First-principles data

Crystal, Symmetry, Case, Method, Remark, Computed band gap [eV], experiment
In2SiS3, P-1, "sheet, 1 layer", r2SCAN+rVV10, -, 2.6, -
WMo2Co2, #107, "(110)-oriented surface, 4.4 Å thick film", HSE12, -, 0.0, -
HfZr4PtS12, #12, -, GLLB-SC, -, 1.9, -
VPd5Au2, #139, -, DFT-r2SCAN, -, 0.0, -
Sr2TeS, #123, -, PBEsol+D3(BJ), -, 1.7, -
MgYNi2Si2, P-3m1, "(10-10) surface, 17.4 Å film", DFT-HSE06, -, 0.0, -
SrCuNiP2, #119, "(100)-oriented surface, 8.0 Å thick film", HSEsol, -, 0.0, -
KInS, #63, "(001)-oriented surface, 12.0 Å thick film", DFT-r2SCAN, -, 1.1, -
Y2NiSi2, -, "(001) film, about 9 Å thick (on the ordered crystal's own axes)", DFT-PBEsol, -, 0.0, -
TiFe2Rh, F-43m, "(110) surface, 6.2 Å film", vdW-DF, doubtful, 0.0, -
Rh5Cu, #12, "(010)-oriented surface, 7.5 Å thick film", DFT-r2SCAN, -, 0.0, -
CsCu3SSe, #8, -, DFT-HSE06, -, 2.9, -
Ga3AlIn2Sb3As3, #1, -, DFT-HSE06, -, 0.5, -
Mg2SeTe, R3m, "(11-20) surface, 15.3 Å film", DFT-PBEsol, -, 2.1, -
Pd2In3, -, "(100) thin film, ≈11-Å-thick layer", DFT-r2SCAN, -, 0.0, -
Ni5Ga4Al, #123, -, vdW-DF2, -, 0.0, -
Ca3VN3, #63, "(001)-oriented surface, 12.5 Å thick film", HISS, -, 1.3, -
rock-salt AlAs, Fm-3m, -, rSCAN, -, 0.0, "AlAs (cubic, F-43m): band gap = 2.16 eV (indirect)"
Sr3CaAg8Al8, I4mm, -, DFT-HSE06, -, 0.0, -
Ca3LaPt2Si2, #6, -, DFT-r2SCAN, -, 0.0, -
NbIr3, #194, -, DFT (LDA), -, 0.0, -
ScRuC2, #129, -, DFT-HSE06, -, 0.0, -
BeOsSi, #107, "(100)-oriented surface, 8.9 Å thick film", DFT-HSE06, -, 0.0, -
Sc4Ir3, #166, "(0001)-oriented surface, 21.9 Å thick film", mBEEF, -, 0.0, -